First-principles data

Calculations on monoclinic Ti4Si5Ge3 [Cm] with LDA (remark: doubtful: it includes the strain energy of another functional's geometry) yield an enthalpy of mixing ΔH_mix from the Cmcm end members TiSi2 and TiGe2 of 16.39 meV atom⁻¹.